First-principles data

Q: What does r2SCAN meta-GGA give for Am6ZrO12 (space group R-3)?
A: The ρ × λ (worst axis) is 90.3 ×10⁻¹⁶ Ω m² and the degree of spin polarization of the current is 100 %.

Task: estimate the r2SCAN meta-GGA result for ZrSnSb (space group P4/nmm).
Answer: lightness (L*) 75, color coordinate a* 0.00, b* (CIELAB color) -3 and chroma C* 3

Task: estimate the r2SCAN shifted to the HSE06 gap result for F<sub>6</sub>InTlZn (space group Imma, #74).
Answer: direct optical absorption onset E<sub>onset</sub> at 1 μm⁻¹ 6.37 eV, computed excess of the optical onset over the energy gap 0.48 eV, direct optical absorption onset E<sub>onset</sub> at 10 μm⁻¹ 6.74 eV, linear absorption coefficient (direct transitions, 589 nm) 0.00 per μm and η<sub>max</sub> of an ideal 0.5 μm thick solar cell (direct transitions only) 0.0 %

Q: What does r2SCAN+rVV10 give for Y2ScZrSb4 (space group P2/m)?
A: The ħω_p is 3.61 eV, the r.m.s. Fermi speed is 6.85 ×10⁵ m/s, the bulk resistivity × electron mean free path is 26.2 ×10⁻¹⁶ Ω m², the lowest plasma frequency ω<sub>p</sub> is 3.51 eV, the maximum plasma energy ħω_p is 3.69 eV and the best-axis ρλ is 25.3 ×10⁻¹⁶ Ω m².

Q: What does r2SCAN meta-GGA give for ordered Rb<sub>1.5</sub>Na<sub>0.5</sub>BeF<sub>4</sub> (space group P-3m1, #164)?
A: The bulk modulus B<sub>0</sub> is 37 GPa.

Task: estimate the r2SCAN meta-GGA result for Au<sub>3</sub>Cu<sub>4</sub>Pd<sub>4</sub> (space group Immm, #71).
Answer: N(E<sub>F</sub>) including spin-orbit coupling 0.29 per eV per atom

Q: What does r2SCAN+U give for Cu3(OH)2F4 (space group P21/c)?
A: The O–H nearest-neighbor distance is 0.98 Å, the H–F nearest-neighbor distance is 1.71 Å, the Cu–F nearest-neighbor distance is 1.91 Å and the Cu–O nearest-neighbor distance is 1.94 Å.

Task: estimate the r2SCAN meta-GGA result for Ag4ZnIn2 (space group C2/m).
Answer: heat of formation 0.01 eV per atom

Q: What does r2SCAN+rVV10 give for BiPSi (space group P3m1, #156)?
A: The elastic shear modulus is 20.2 GPa, the Young's modulus is 52.4 GPa, the Poisson ratio (ν) is 0.29, the volumetric mass density is 5.99 g cm⁻³, the hydrostatic bulk modulus is 35.0 GPa and the universal anisotropy is 14.

Task: estimate the r2SCAN+rVV10 result for Al<sub>2</sub>Ba<sub>3</sub>Bi<sub>4</sub> (space group C2/c, #15).
Answer: ratio of bulk to shear moduli (K/G) 2.65, longitudinal wave speed c<sub>L</sub> 2.68 km s⁻¹, shear sound velocity 1.34 km s⁻¹, average speed of sound 1.50 km s⁻¹, Debye characteristic temperature 133 K and glass limit of κ<sub>lat</sub> 0.26 W/(m K)

Q: What does r2SCAN+U give for Ca(VO)<sub>2</sub>(PO<sub>4</sub>)<sub>2</sub>·4H<sub>2</sub>O (space group P1, #1)?
A: The elastic constant C<sub>45</sub> is -0.2 GPa, the elastic constant C<sub>46</sub> is -2.9 GPa and the elastic constant C<sub>56</sub> is -1.4 GPa.

Q: What does r2SCAN meta-GGA give for Er4Rh7Ge6 (space group Im-3m)?
A: The wavelength of the dip in reflectivity is 440 nm and the reflectivity at the dip is 44 %.

Q: What does r2SCAN meta-GGA give for La<sub>2</sub>SnY (space group P4/mmm, #123)?
A: The La 5d partial density of states at the Fermi level per eV per La atom is 1.08, the La 4f partial density of states at the Fermi level per eV per La atom is 0.14, the Y 4d partial density of states at the Fermi level per eV per Y atom is 1.03, the Sn 5s partial density of states at the Fermi level per eV per Sn atom is 0.015 and the Sn 5p partial density of states at the Fermi level per eV per Sn atom is 0.32.

Task: estimate the r2SCAN meta-GGA result for Ag<sub>3</sub>Ba<sub>2</sub>Sn<sub>4</sub>Zn (space group P-4m2, #115).
Answer: n(Sn 5s) per atom summed over filled states 1.7, barycentre of the filled part of the Sn 5s band referenced to the Fermi energy -7.17 eV, n(Sn 5p) per atom summed over filled states 3.4 and barycentre of the filled part of the Sn 5p band referenced to the Fermi energy -2.28 eV

Q: What does r2SCAN meta-GGA give for BiCo<sub>2</sub>Sc<sub>8</sub> (space group C2/m, #12)?
A: The ħω_p is 1.36 eV, the r.m.s. Fermi speed is 1.44 ×10⁵ m/s, the bulk resistivity × electron mean free path is 42.4 ×10⁻¹⁶ Ω m², the lowest plasma frequency ω<sub>p</sub> is 1.03 eV, the maximum plasma energy ħω_p is 1.68 eV and the best-axis ρλ is 28.6 ×10⁻¹⁶ Ω m².

Task: estimate the r2SCAN meta-GGA result for MgN<sub>4</sub>SiSr<sub>3</sub> (space group Pnna, #52).
Answer: m*<sub>h</sub>,∥c 1.7 m_0, hole effective mass along [100] 2.6 m_0 and hole effective mass along the b axis 4.3 m_0

Task: estimate the r2SCAN meta-GGA result for Mg<sub>2</sub>ScZn<sub>3</sub> (space group P-3m1, #164).
Answer: avg. Bader vol. (Sc) 12.2 Å^3, avg. Bader vol. (Mg) 6.3 Å^3 and avg. Bader vol. (Zn) 26.6 Å^3

Task: estimate the r2SCAN+U result for F<sub>9</sub>NiPb<sub>2</sub>Rb<sub>3</sub> (space group P-3m1, #164).
Answer: n(Rb 4p) per atom summed over filled states 6.0, mean energy of the filled rubidium 4p states measured from the valence band edge -9.88 eV, n(Pb 6s) per atom summed over filled states 1.8, mean energy of the filled lead 6s states measured from the valence band edge -5.14 eV, n(Pb 6p) per atom summed over filled states 0.7 and mean energy of the filled lead 6p states measured from the valence band edge -4.34 eV

Q: What does r2SCAN meta-GGA give for AgCu<sub>3</sub> (space group P-1, #2)?
A: The volume-normalized absorption cross section of a small nanosphere in water (400–700 nm) is 31 μm²/μm³ and the volume-normalized absorption cross section of a small nanosphere in water (700–1350 nm) is 0.75 μm²/μm³.

Task: estimate the r2SCAN meta-GGA result for Hf<sub>3</sub>Ru (space group Immm, #71).
Answer: atomic volume 19.4 Å³/atom

Task: estimate the r2SCAN meta-GGA result for KAg2SnF8 (space group P2/m).
Answer: average Bader charge of K 0.90 e, average Bader charge of Ag 1.05 e, average Bader charge of Sn 2.83 e and average Bader charge of F -0.73 e

Task: estimate the r2SCAN meta-GGA result for Ag<sub>5</sub>Pt<sub>7</sub> (space group Pmm2, #25).
Answer: ħω_p 4.63 eV, r.m.s. Fermi speed 4.26 ×10⁵ m/s, bulk resistivity × electron mean free path 11.0 ×10⁻¹⁶ Ω m², lowest plasma frequency ω<sub>p</sub> 3.46 eV, maximum plasma energy ħω_p 5.88 eV and best-axis ρλ 7.06 ×10⁻¹⁶ Ω m²

Q: What does HSE06 hybrid DFT give for LaY3O6 (space group C2)?
A: The computed smallest valence-to-conduction band separation at the same k-point is 5.32 eV and the bandgap calculated with spin–orbit coupling (SOC) is 5.16 eV.

Q: What does r2SCAN+rVV10 give for Na<sub>2</sub>PdTe<sub>2</sub> (space group Cmc2<sub>1</sub>, #36)?
A: The density of states effective mass for electrons is 1.9 m_0, the CB effective density of states at 300 K is 6.7e+19 per cm³, the energy separation between the two lowest conduction bands is 0.24 eV, the hole effective mass is 0.87 m_0, the m<sub>h</sub>* (DOS) is 1.3 m_0 and the 300 K effective density of valence-band states N<sub>V</sub> is 3.6e+19 per cm³.